We ran HSE06 on murdochite-type Mg₆MnO₈ and found that its computed minimum direct band gap is 4.66 eV.

We ran r2SCAN on CrRh4Zn3 (space group P4/mmm) and found that its Cr 3d PDOS per atom integrated over occupied states is 4.8, its Cr 3d-band center vs. EF (occupied states) is -2.10 eV, its Rh 4d PDOS per atom integrated over occupied states is 8.6, its Rh 4d-band center vs. EF (occupied states) is -2.32 eV, its Zn 3d PDOS per atom integrated over occupied states is 10 and its Zn 3d-band center vs. EF (occupied states) is -6.83 eV.